Calculated properties

Task: estimate the ωB97M-V/SMD//B3LYP-D4 with no outer waters result for aqueous [Ge(C4H4O6)(OH)3(H2O)]⁻ (distorted octahedral, singlet, ligand bound by 1 alcohol O and 1 carboxyl O, protonated at alcohol O and carboxyl O; ligand, in any protonation state: L-tartrate).
Answer: Wiberg bond order from Ge to the ligand's alcohol O 0.59, Wiberg bond index between Ge and the carboxyl O of the ligand 0.43, smallest Ge–O(hydroxide) Wiberg bond index (WBI) 0.61, Ge–OH Wiberg bond order (highest value) 0.69 and germanium–water Wiberg bond order (WBO) 0.18